Simulation summary

[DFT (PBEsol)] InLa4Mg3Zn4 (Pm): average volume per atom = 24 Å3/atom
[r2SCAN+rVV10] Bi4SiTe7 (P-3m1), +0.75% (0001) biaxial strain: average volume per atom = 33 Å3/atom
[MACE-MPA-0 (machine-learned potential)] AgCo9Cu2 (P-1): average volume per atom = 12 Å3/atom
[DFT (PBEsol)] Se4Sn3 (C2/m): average volume per atom = 27 Å3/atom
[r2SCAN meta-GGA] B4Cr2MgV (Pmmm): average volume per atom = 9 Å3/atom
[DFT (PBEsol)] Al2N2TaTi3 (P-3m1), -1.5% strain applied along the [11-20] axis: average volume per atom = 13 Å3/atom
[DFT (PBEsol)] AlCd3In2 (Cmmm), -1.2% (001) biaxial strain: average volume per atom = 22 Å3/atom
[HSE12] Cu2Ga4La3 (C2/m): average volume per atom = 23 Å3/atom
[r2SCAN meta-GGA] C5NbZr5 (C2/m): average volume per atom = 14 Å3/atom
[r2SCAN+D3(BJ)] AsCaIZn (R-3m): average volume per atom = 27 Å3/atom
[DFT (PBEsol)] Fe9Ge (C2/m), +0.8% strain applied along the [001] axis: average volume per atom = 11 Å3/atom
[rVV10] CTe2 (carbon ditelluride) (Cmce): average volume per atom = 33 Å3/atom